HfPo in Fm-3m, No. 225 by HSE (remark: doubtful: it includes the strain energy of another functional's geometry) → formation energy per atom 0.26 eV atom⁻¹
Hf5In2N3 in R-3m by BEEF-vdW → D(E) averaged from about 0.2 eV below to about 0.2 eV above E_F 0.353 states/eV per atom
cobalt ruthenium antimonide CoRu2Sb in Fm-3m, No. 225, (111) plane strained biaxially by +3% by r2SCAN+rVV10 → volume 14.9 Å^3/atom
ordered Mg0.5Hg0.25Zn0.25Te in P3m1, No. 156 by r²SCAN → photon energy at which the absorption coefficient reaches 10 μm⁻¹ 2.512 eV, reflectance (589 nm) 24.68 %, refractive index at 589 nm 2.945, extinction coefficient κ (λ = 589 nm) 0.278, refractive index at 193 nm 1.639, extinction coefficient κ (λ = 193 nm) 2.274
Au2Co2TeO6 in C2/m, No. 12, (010) plane strained biaxially by +4.5% by optB86b-vdW+SOC → net magnetization 0.54 μB per atom
barium lithium selenide BaLi4Se3 in Cmcm, No. 63 by GGA-PBEsol (remark: doubtful) → conduction-band effective mass 0.59 m0
Hf3Sn5C4S2O2 in Pm, No. 6 by MACE-MPA-0 (machine-learned potential) (remark: doubtful: it relaxed to a cell whose proportions differ from the given one's by over 8%) → lowest ω_opt(Γ) (< 0 if imaginary) 29.23 cm-1
Co-Ni-Ga compound CoNi12Ga3 in P4/mmm, No. 123 by r²SCAN → formation energy per atom -0.22 eV atom⁻¹
PtTa2Te6 in C2/m, on the lattice of PtV2Te6 by LDA → D(E) averaged from about 0.2 eV below to about 0.2 eV above E_F 0.525 states/eV per atom
Al-Mo-Cu compound Al3Mo2Cu in P4/mmm, No. 123 by PET-OMat-S (machine-learned potential) → formation energy per atom -0.06 eV atom⁻¹
Nb3Ru4Ti in I4/mmm by HSE (remark: doubtful: it includes the strain energy of another functional's geometry) → formation energy per atom -0.51 eV atom⁻¹
ordered Cd0.5Hg0.25Zn0.25S in Pm, No. 6, (001) plane strained biaxially by -1.5% by r²SCAN → longest Hg bond length in the first coordination shell 2.548 Å, out-of-plane strain normal to (001) 1.625 %
nickel titanium oxide Ni2TiO4 in Fd-3m, No. 227 by GGA-PBEsol → volume 10.1 Å^3/atom
MnGeO3 ilmenite, (0001) plane strained biaxially by -1% by SevenNet-0 (machine-learned potential) → strain energy per atom 2.325 meV/atom, average in-plane stress (σ_xx + σ_yy)/2 (tensile > 0) -3.420 GPa
NiVO4 in C2/m, +3% uniaxial strain along [010], other dimensions held by PBEsol+DMFT → maximum dynamically screened moment of a d shell in the paramagnetic state 0.863 μ_B, maximum equal-time d-shell moment 1.451 μ_B, mass enhancement factor 3.176
C16H12O2Se9 in P-1, No. 2, in the C16H12O2S9 lattice by HSE06+D3(BJ) → calculated bandgap energy 1.73 eV
CO2 in Pnma by r2SCAN+D4 → formation energy per atom -1.40 eV atom⁻¹
Pt-Pd-Ni compound Pt4PdNi7 in P-1, No. 2 by EAM (force field) → lowest ω_opt(Γ) (< 0 if imaginary) 71.71 cm-1
Ir-Cu-Ag compound IrCu4Ag in P3m1, No. 156 by BEEF-vdW (remark: doubtful: the average over energy may be far from the value at the Fermi level itself, and can even change the other way) → D(E) averaged from about 0.2 eV below to about 0.2 eV above E_F 0.559 states/eV per atom
In4GeO4 in Cmc2_1, No. 36 by GGA-PBEsol → direction-averaged hole mass m_h (harmonic mean) 2.402 m0
Fe-Mg-Sn-Pb compound Fe6Mg2SnPb3 in Imm2, No. 44, at 9 gigapascals by HSEsol → net magnetization 1.25 μB per atom
lanthanum scandium gallium nitride La2Sc3Ga2N7 in I4mm, No. 107 by r²SCAN → ρ 5.788 g/cm3, average distance from each atom to its closest neighbor 2.142 Å, unit-cell parameter a 3.268 Å, lattice parameter c 34.92 Å, average distance from the La site to its first coordination shell 2.478 Å
La4GePTe2 in Imma, No. 74, Imma chemical order, 46% hetero-pairs by r²SCAN → formation energy per atom -1.72 eV atom⁻¹
Pd-Au-Sn compound Pd12AuSn3 in P4/mmm, No. 123 by r²SCAN → unit-cell parameter a 4.006 Å, lattice parameter c 15.92 Å, ρ 11.89 g/cm3, average distance from each atom to its closest neighbor 2.805 Å, shortest bond length from Pd to its first coordination sphere 2.781 Å, longest Pd bond length in the first coordination shell 2.855 Å